First-principles data

PET-OMat-S (machine-learned potential) predicts that Pt2PdNiSi4 in Pm (+1.2% shear strain between [100] and [010]) has an energy difference ΔE with respect to the unstrained lattice of 0.379 meV per atom and a tangential stress of 0.725 GPa.

CHGNet 0.3.0 (machine-learned potential) gives LaNi3 in R-3m (-1% biaxial strain in the (0001) plane) an energy difference ΔE with respect to the unstrained lattice of 1.505 meV per atom and a half-trace of the in-plane stress tensor (compression negative) of -1.615 GPa.

r2SCAN gives Ba₂HfPbO₆ in P4/mmm (+2.4% [001] uniaxial strain) an energy difference ΔE with respect to the unstrained lattice of 6.072 meV per atom and a uniaxial stress (+ tensile, − compressive) of 5.186 GPa.

PBE predicts that Cd₃STe₂ in I-4m2 (+2% isotropic strain within the (100) plane) has an energy difference ΔE with respect to the unstrained lattice of 5.079 meV per atom and a half-trace of the in-plane stress tensor (compression negative) of 1.330 GPa.

PET-MAD-S 1.6 (machine-learned potential) predicts that ZrWB₄ in P-6m2 (shear strain of +3.6% between the [1-100] and [0001] directions) has an energy difference ΔE with respect to the unstrained lattice of 7.349 meV per atom and a tangential stress of 6.537 GPa.

PET-MAD-S 1.6 (machine-learned potential) predicts that ordered Si₀.₅Ge₀.₅ in Cm (-1% isotropic strain within the (010) plane) has an energy difference ΔE with respect to the unstrained lattice of 2.010 meV per atom and a half-trace of the in-plane stress tensor (compression negative) of -1.598 GPa.

PBEsol predicts that ordered ScGa₀.₅Al₀.₅O₃ in Cm (+1.5% [100] uniaxial strain, lateral dimensions fixed) has an energy difference ΔE with respect to the unstrained lattice of 1.345 meV per atom and a uniaxial stress (+ tensile, − compressive) of 3.089 GPa.

PBE+D3(BJ) predicts that AlB5N5P in Cm (+1.5% shear strain between [100] and [010]) has an energy difference ΔE with respect to the unstrained lattice of 1.324 meV per atom and a tangential stress of 2.397 GPa.